C5H4N2O2 (P21/m, No. 11) was studied in rVV10 (remark: doubtful), where its average electron effective mass equals 2.95 m0. Pd2Zn3 (P-3m1) (+3% biaxial strain in the (0001) plane) was studied in SevenNet-0 (machine-learned potential), where its strain energy equals 14.36 meV atom⁻¹ and its half-trace of the in-plane stress tensor (compression negative) equals 4.597 GPa. PbSnMo6 (Pm-3, No. 200) was studied in v2-sregTM, where its mean density of states in a window of roughly ±0.2 eV centred on EF equals 0.585 states/eV per atom. Al5CoTaTi3 (P4mm, No. 99) was studied in r2SCAN, where its mean atomic volume equals 15.2 A^3/atom. Within MEAM (force field), Ni5Fe3 (R-3m, No. 166) is found to have an incompressibility of 182 GPa. La2Rh4FeAs3 (P-4m2) was studied in MACE-MPA-0 (machine-learned potential), where its c44 equals 47.29 GPa, its isotropic Poisson ratio (VRH) equals 0.356, its longitudinal wave speed cL in a polycrystal equals 4.614 km s⁻¹, its transverse acoustic velocity vT in polycrystalline form equals 2.182 km s⁻¹ and its Debye temperature derived from elastic moduli equals 276.6 K. In3GaTe2Se2 (R3m) (+1.2% biaxial strain in the (0001) plane) was studied in HSE06+D3, where its (0001) out-of-plane strain equals -1.384 %. AuRuTaMg (F-43m, No. 216) was studied in PBEsol (remark: without LO-TO splitting), where its highest optical phonon frequency at Γ equals 292 cm-1. Within PBEsol, Ti2ZrTaW4Si4 (Amm2) (on the lattice of Hf2ZrTaW4Si4) is found to have a Debye temperature derived from elastic moduli of 413.4 K. Within r2SCAN, Sn2Mg2PAs3 (Amm2, No. 38) is found to have a formation energy of -0.35 eV atom⁻¹. Within PBEsol, AgPd3Sc2 (P4mm, No. 99) (biaxial ε∥ = +2%, (001) plane) is found to have a mean atomic volume of 17.1 A^3/atom. Within PBEsol, Y3Ru2Zn4 (C2/m) (+3% biaxial strain in the (001) plane, other dimensions held) is found to have a mean density of states in a window of roughly ±0.2 eV centred on EF of 0.585 states/eV per atom, a strain energy of 20.99 meV atom⁻¹ and a half-trace of the in-plane stress tensor (compression negative) of 5.558 GPa. WNiO4 (P2/c, No. 13) was studied in PBEsol+SOC, where its net spin moment equals 0.33 Bohr magnetons per atom. Within AK13, BiMgRbCl6 (P312, No. 149) is found to have an ε∞ (isotropic average) of 2.476, a strong-absorption edge at α = 10 × 10⁴ cm⁻¹ of 4.896 eV, an optical reflectivity at a wavelength of 589 nm of 6.817 %, a n at 589 nm of 1.707, an extinction coefficient k at 589 nm of 0.000 and a n at 193 nm of 1.596. ordered Si1.5Ge0.5C (Cmc21, No. 36) (uniaxially strained by +1% along [100]) was studied in HSE06, where its calculated band-gap energy equals 1.72 eV. ZnCd2Mg2O5 (Cm, No. 8) was studied in r2SCAN, where its average electron effective mass equals 0.24 m0.